Computed values

SnTiSrBaO$_{6}$ (Pmmm, No. 47); DFT (LDA); volume: 12.7 Å³ per atom